Calculated properties

Q: What does r2SCAN+rVV10//rev-vdW-DF2 give for the reaction Ru(EtCp)2* → Ru(EtCp)* + (EtCp)* on Ru(10-15) precovered with 11.8 H per nm² (1.69 nm² cell) (remark: the same calculation in rev-vdW-DF2 missed its lab check on clean surfaces' barriers; an adsorbate's ring lies on the surface, and has nearly left its metal; an adsorbed state may be short-lived)?
A: The reaction barrier measured from the adsorbed reactant is 0.52 eV.

Q: What does ωB97M-V/C-PCM//B3LYP-D4 give for the aqueous cleavage of the Si-N bond of Si(NH2)2(OH)-NHSiH3 (a cluster model of silicon nitride) by H3PO4 (6 further explicit waters, etchant at 1 mol/L, associative path) (remark: this method missed its lab check)?
A: The ΔG_RC relative to isolated reactants (T = 25 °C) is -6.9 kJ mol⁻¹, the relative Gibbs energy of TS1 (Si-O formation, 25 °C, separated reactants taken as zero) is 23.8 kJ mol⁻¹, the free energy of intermediate 1 (adduct) at 25 °C with respect to the separated reactants is -6.4 kJ mol⁻¹, the relative Gibbs energy of TS2 (2 H transfers, 25 °C, separated reactants = 0) is 15.1 kJ mol⁻¹, the second-intermediate free energy referenced to the free reactants (adduct, 25 °C) is -35.6 kJ mol⁻¹ and the Gibbs free energy of TS3 (Si-O bond formation) relative to the separated reactants at 25 °C is 2.9 kJ mol⁻¹.

Q: What does RPBE//rev-vdW-DF2 give for CHCHN adsorbed on Al-terminated NiAl(100) (remark: the same calculation in rev-vdW-DF2 missed its lab check)?
A: The formation energy w.r.t. CH4(g) + NH3(g) + H2(g) is 1.90 eV.

Task: estimate the HSE06 result for Mo(i) in ZrSiO4 (zirconium orthosilicate) (I4_1/amd) (remark: a lower state may be missing; less sure for a partly filled d or f shell; a charge may not be stable; the host's gap may be too narrow; this method missed its lab check).
Answer: (+4/+5) charge transition level above the VBM 2.04 eV, (+4/+5) charge transition level below the CBM 4.42 eV, (+3/+4) charge transition level above the VBM 2.09 eV and (+3/+4) charge transition level below the CBM 4.37 eV

Q: What does RPBE//rev-vdW-DF2 give for Ni(Me-amd)2 adsorbed on Ni/Si-terminated NiSi(111) precovered with 5.2 Cl per nm² (1.54 nm² cell, Me-amd: N,N'-dimethylacetamidinate) (remark: the same calculation in rev-vdW-DF2 missed its lab check on clean surfaces; the layer rearranges into a higher form than its reference, and a lower one may exist; the search may have missed a lower arrangement of the layer)?
A: The adsorption energy E_ads (negative = bound) is -0.53 eV and the change in adsorption energy relative to the clean surface (positive = weaker binding) is 1.82 eV.

Task: estimate the transition-state theory on RPBE//r2SCAN+rVV10 result for the reaction O-InMe2* + N2O → O-InMe(OMe)* + N2 (oxidant's insertion; following O-H* + InMe3 → O-InMe2* + CH4; the grafted In is bonded to one O and one OH of the surface) on α-cristobalite SiO2(101) with a single-silanol density of 4.9 nm⁻² (1.63 nm² cell) (remark: not checked against measurements).
Answer: log10 of the reaction rate per free site (s⁻¹) from the gas phase at 1 Torr and 100 °C -25.9, log10 of the reaction rate per free site (s⁻¹) from the gas phase at 1 Torr and 200 °C -19.8, log10 of the reaction rate per free site (s⁻¹) from the gas phase at 1 Torr and 300 °C -15.8 and log10 of the reaction rate per free site (s⁻¹) from the gas phase at 1 Torr and 400 °C -12.9

Q: What does r2SCAN give for an O atom (bonded to 2 In and 2 Zn at 1.94 to 2.20 Å) in amorphous oxide of In and Zn in the atomic ratio 5:1 (defect-free, quenched sample 5) (remark: such values missed their lab check; a learned potential made the glass; the sign means little, as η is near 1)?
A: The C_Q (e²qQ/h) of ¹⁷O is 1.23 MHz and the quadrupolar asymmetry parameter η_Q is 0.94.

Q: What does r2SCAN+rVV10 give for a shorted capacitor of polar (Pca21) Hf0.5Zr0.5O2 (001) between RuAl(110) electrodes (8 cation planes thick, ordered alloy, CsCl-type RuAl strained to fit the film, abrupt single-domain model, polarization counted from cubic fluorite, with 1/2 O added for each outermost cation at its top interface, polarized away from the top interface) (remark: the same calculation in HSE06 missed its lab check)?
A: The electron barrier Φ_e at the interface with negative bound polarization charge is 1.66 eV, the n-type SBH (polarization into the interface) is 1.69 eV, the Φ_p (P pointing away from the interface) is 2.96 eV and the E_F − E_V at the interface that the polarisation points towards is 2.93 eV.

Task: estimate the PBE0-D3(BJ)/SMD//B3LYP-D4 with no outer waters result for the aqueous conversion of [CrO2(C2O4)(H2O)] (distorted trigonal bipyramidal, singlet, ligand bound by 2 carboxyl O) to [CrO2(C2HO4)(OH)(H2O)] (octahedral, singlet, ligand bound by 2 carboxyl O, protonated at carboxyl O) (balanced by liquid water; ligand, in any protonation state: oxalate) (remark: not checked against measurements).
Answer: standard free energy change ΔG° at 25 °C 23.7 kJ mol⁻¹

Task: estimate the rev-vdW-DF2 result for the reaction Rh(CH2CHCH2)3* + O* → Rh(CH2CHCH2)2* + CH2CH(CH2)O* on Rh(211) precovered with 7.9 O per nm² (1.78 nm² cell) (remark: this method missed its lab check on clean surfaces' barriers; the layer rearranges into a higher form than its reference, and a lower one may exist; the barrier may be far too high, as the path may not begin at the reactant's lowest pose; the surface itself rearranges; only an estimate, as no saddle converged).
Answer: E_a relative to separately adsorbed reactants 2.35 eV

Q: What does PBEsol give for migration of the K interstitial in ZB indium(III) phosphide (path: the lowest for long-range travel, charge +1)?
A: The migration barrier E_m is 1.21 eV.

Q: What does rev-vdW-DF2//r2SCAN+rVV10 give for the removal of one surface atom as NbBr3(g) on clean Nb(110) surface after uptake of 6.5 Br atoms/nm² (0.92 nm² cell) (remark: not checked against measurements; an upper bound)?
A: The removal energy at the easiest site found, with any ligands taken from the surface is 8.46 eV.